Computed values

WLa2O6 in #14 / r²SCAN shifted to the HSE06 gap / direct-transition absorption onset at α = 1 × 10⁴ cm⁻¹ 4.90 eV / computed absorption onset relative to the band gap 0.30 eV / direct-transition absorption onset at α = 10 × 10⁴ cm⁻¹ 5.19 eV / direct contribution to the absorption coefficient at 589 nm 0.00 per μm / η_max of an ideal 0.5 μm thick solar cell (direct transitions only) 0.0 %
Zn4CuBa in #12 / r²SCAN / Ba-site Vzz 14.1 ×10²¹ V/m² / ηQ(Ba) 0.45 / magnitude of the Ba quadrupole coupling constant 80.3 MHz / highest Ba NQR frequency 41.5 MHz / Cu-site Vzz -0.63 ×10²¹ V/m² / ηQ(Cu) 0.63